DFT results

trigonal tellurium (#154), external pressure of 4 GPa / DFT (PBEsol) (remark: doubtful) / ΔH relative to Pm$\bar{3}$m: -14.20 meV per atom
orthorhombic SrNbO$_{3}$ (#74), external pressure of 5 GPa / PET-OMat-S (machine-learned potential) / ΔH relative to Pm$\bar{3}$m: -9.69 meV per atom
cubic BZO, P = 8 GPa, initial space group R3m / DFT (PBE) (remark: doubtful: it includes the strain energy of another functional's geometry) / ΔH relative to Pm$\bar{3}$m: -0.01 meV per atom
diamond-cubic silicon, external pressure of 10 GPa / SCC-DFTB (tight binding) / ΔH relative to Pm$\bar{3}$m: -157.5 meV per atom
orthorhombic SrSnO3 (Pnma), at 2.5 GPa / rigid-ion Morse (force field) / ΔH relative to Pm$\bar{3}$m: -6.31 meV per atom
hexagonal YAlS$_{3}$ (#194), external pressure of 2.5 GPa / SCAN (remark: doubtful: it includes the strain energy of another functional's geometry) / ΔH relative to Pm$\bar{3}$m: -389.5 meV per atom
orthorhombic perovskite barium titanium oxide, external pressure of 4 GPa / DFT (PBE) / ΔH relative to Pm$\bar{3}$m: -6.24 meV per atom
tetragonal sodium tantalum oxide (#127), external pressure of 8 GPa / DFT (PBE) / ΔH relative to Pm$\bar{3}$m: -30.24 meV per atom
cubic lead hafnate, structure relaxed from Pmmm at 4 GPa / PET-OMat-S (machine-learned potential) / ΔH relative to Pm$\bar{3}$m: 0.00 meV per atom
cubic strontium zirconium oxide (#221), structure relaxed from Pmmm at 5 GPa / DFT-LDA (remark: doubtful: it includes the strain energy of another functional's geometry) / ΔH relative to Pm$\bar{3}$m: -0.02 meV per atom
monoclinic tin (#12), external pressure of 0.5 GPa / DFT-LDA (remark: doubtful) / ΔH relative to Pm$\bar{3}$m: -33.45 meV per atom
orthorhombic CsHgBr$_{3}$ (#38), external pressure of 0.5 GPa / PET-OMat-S (machine-learned potential) / ΔH relative to Pm$\bar{3}$m: -0.62 meV per atom